Computed values

[r2SCAN] orthorhombic ZrMnB4 (Pbam): unscreened plasma frequency = 1.90 eV, rms electron group velocity at EF = 2.29 ×10⁵ m/s, electrical resistivity times electron MFP = 33.5 ×10⁻¹⁶ Ω m², lowest free-carrier plasma energy = 1.81 eV, largest principal plasma frequency = 2.01 eV, ρ0λ along the best axis = 32.0 ×10⁻¹⁶ Ω m²
[r2SCAN+rVV10] InNbTe2 (P-6m2): mean interband ε″ (800–2500 nm) = 22